crystal & symmetry & method & result \\
\hline
Rh2TaSbO8 & Imm2 & r2SCAN & E_hull (compound itself excluded from the hull) 53 meV/atom \\
Cs4Rb3Ni2F11 & I4mm & r2SCAN+U & E_hull (compound itself excluded from the hull) 5 meV/atom \\
hexagonal ScCaCs2I6 & P-6m2 & r2SCAN+rVV10 & E_hull (compound itself excluded from the hull) 10 meV/atom \\
orthorhombic GaZnAsTe & Pmn2_1 & r2SCAN+rVV10 & E_hull (compound itself excluded from the hull) 52 meV/atom; E_coh per atom 3.01 eV per atom \\
tetragonal PtIr2Mg5 & P4/nmm & r2SCAN & E_hull (compound itself excluded from the hull) 21 meV/atom; total DOS at the Fermi energy 0.26 per eV per atom \\
CaGa2Se4 & I-4 & rev-vdW-DF2 & E_hull (compound itself excluded from the hull) 53 meV/atom \\
YbLuGa4Al2 & P4/mmm & r2SCAN & E_hull (compound itself excluded from the hull) 36 meV/atom; E_coh per atom 3.59 eV per atom; total DOS at the Fermi energy 0.31 per eV per atom \\
rhombohedral Os2SrO6 & R32 & r2SCAN & E_hull (compound itself excluded from the hull) 88 meV/atom \\
monoclinic Sc3Co2F15 & Pm & r2SCAN+U & E_hull (compound itself excluded from the hull) 25 meV/atom \\
tetragonal Ti2RbHTe2 & P4/mmm & r2SCAN+rVV10 & E_hull (compound itself excluded from the hull) -24 meV/atom; total DOS at the Fermi energy 0.47 per eV per atom \\
tetragonal PdB2S4 & I4/m & r2SCAN+rVV10 & E_hull (compound itself excluded from the hull) -4 meV/atom \\
triclinic K2RbAs7 & P-1 & r2SCAN+rVV10 & E_hull (compound itself excluded from the hull) 8 meV/atom \\
triclinic Be2Li10O7 & P-1 & PBE & E_hull (compound itself excluded from the hull) 34 meV/atom \\
Zr2I3Br & P21/m & r2SCAN+rVV10 & E_hull (compound itself excluded from the hull) 22 meV/atom \\
orthorhombic CuRbSb2Te4 & Cmcm & r2SCAN+rVV10 & E_hull (compound itself excluded from the hull) 36 meV/atom \\
monoclinic BiTlO2 & P2_1/m & r2SCAN+rVV10 & E_hull (compound itself excluded from the hull) 9 meV/atom \\
La4Y2OsCd2 & Immm & r2SCAN & E_hull (compound itself excluded from the hull) 61 meV/atom; total DOS at the Fermi energy 0.97 per eV per atom \\
monoclinic AlMgKP2 & C2/m & LAK & E_hull (compound itself excluded from the hull) 34 meV/atom \\
tetragonal In12Ir5 & P4/mmm & r2SCAN & E_hull (compound itself excluded from the hull) 24 meV/atom \\
orthorhombic lead hydroxide & Fdd2 & r2SCAN+rVV10 & E_hull (compound itself excluded from the hull) 37 meV/atom \\
BaTa2O6 & P-31m & r2SCAN & E_hull (compound itself excluded from the hull) 16 meV/atom \\
Cs3LaF6 & R-3 & r2SCAN & E_hull (compound itself excluded from the hull) 35 meV/atom \\
ReSiO4 & I41md & r2SCAN & E_hull (compound itself excluded from the hull) 260 meV/atom \\
(C4H4N2)(I2) & P-1 & r2SCAN+D4 & E_hull (compound itself excluded from the hull) 345 meV/atom \\